DFT results

1. HCO* on Rh(111) at an acac precoverage of 1.3 nm⁻², 1.57 nm² cell, acac: acetylacetonate: rev-vdW-DF2 net QTAIM charge on the adsorbate -0.39 e, work function change upon adsorption, ΔΦ 0.00 eV, highest harmonic wavenumber of the adsorbate 2863 cm^-1
2. WO₂Cl₂ on the Si-terminated (112) surface of tetragonal WSi₂ bearing 4.8 CH₃ species per nm², supercell area of 1.24 nm²: rev-vdW-DF2 (remark: the surface itself rearranges; the layer rearranges into a higher form than its reference, and a lower one may exist) net QTAIM charge on the adsorbate -2.00 e, work function change upon adsorption, ΔΦ 0.49 eV, highest harmonic wavenumber of the adsorbate 623 cm^-1
3. SiClOCH(CH₃)₂ adsorbed on Ti₅Si₃(0001) exposing both Si and Ti atoms: rev-vdW-DF2 (remark: the program warned about an electronic state) net QTAIM charge on the adsorbate -0.94 e, ΔΦ upon adsorption (1 adsorbate per 1.44 nm²) -0.30 eV, highest harmonic wavenumber of the adsorbate 3020 cm^-1
4. ZnEt2 adsorbed on bare InAs(110), coverage 0.64 per nm², intact: r2SCAN+rVV10 net atoms-in-molecules (Bader) charge on the adsorbate -0.06 e, adsorption-induced vacuum level shift -0.23 eV
5. Mo(C₆H₆)₂ on the Si-terminated (112) surface of tetragonal MoSi₂ bearing 4.8 CH₃ species per nm², supercell area of 1.65 nm²: rev-vdW-DF2 net QTAIM charge on the adsorbate 0.23 e, work function change upon adsorption, ΔΦ -0.87 eV, highest harmonic wavenumber of the adsorbate 3093 cm^-1
6. Mo(CH₂CHCHCH₂)₃ adsorbed on Mo(110) already carrying 9.1 CO adsorbates per square nanometre, supercell area of 1.75 nm²: rev-vdW-DF2 (remark: the program warned about an electronic state; includes a transfer of charge that depends on the cell, and is probably overstated) net QTAIM charge on the adsorbate 0.67 e, work function change upon adsorption, ΔΦ -1.77 eV, highest harmonic wavenumber of the adsorbate 3166 cm^-1
7. CH₃ adsorbed on Co-precovered (5.4 nm⁻²) Si-terminated CoSi₂(111), supercell area of 1.12 nm²: rev-vdW-DF2 (remark: the program warned about an electronic state) net QTAIM charge on the adsorbate -0.56 e, work function change upon adsorption, ΔΦ -0.23 eV, highest harmonic wavenumber of the adsorbate 3036 cm^-1
8. TaCl₅(ads) on Al₃Ta(110) (Al-term., 7.2 CH₃/nm² preadsorbed), supercell area of 1.4 nm²: rev-vdW-DF2 (remark: an adsorbed state may be short-lived; the layer has a lower arrangement that the search missed) net QTAIM charge on the adsorbate -0.10 e, work function change upon adsorption, ΔΦ 0.14 eV, highest harmonic wavenumber of the adsorbate 399 cm^-1
9. WF₆ on 1 ML H-capped Ge(111) (one H atop each top Ge), adsorbed as the whole molecule, 0.80 per square nanometre: r2SCAN+rVV10 (remark: the gap nearly closes, so it's sensitive to the cell and method) net atoms-in-molecules (Bader) charge on the adsorbate -0.15 e, adsorption-induced vacuum level shift 0.40 eV
10. atomic P adsorbed on Al/Cu-terminated η2-CuAl(001) (axes b < c < a): rev-vdW-DF2 net QTAIM charge on the adsorbate -1.47 e, ΔΦ upon adsorption (1 adsorbate per 1.23 nm²) 0.20 eV, highest harmonic wavenumber of the adsorbate 235 cm^-1
11. CO2 adsorbed on Si-terminated Mo3Si(110) precovered with 3.0 CO per nm², 1.35 nm² cell: rev-vdW-DF2 net QTAIM charge on the adsorbate -1.44 e, work function change upon adsorption, ΔΦ 0.23 eV, highest harmonic wavenumber of the adsorbate 1309 cm^-1
12. SiBr adsorbate on Mo₅Si₃(110), Si-terminated: rev-vdW-DF2 net QTAIM charge on the adsorbate -0.10 e, ΔΦ upon adsorption (1 adsorbate per 1.01 nm²) -0.01 eV, highest harmonic wavenumber of the adsorbate 506 cm^-1